compound  space group  system  method  electron effective mass m* [m₀]
YIn2Al2N5  Cm  -2% uniaxial strain along [010]  DFT (PBE)  0.22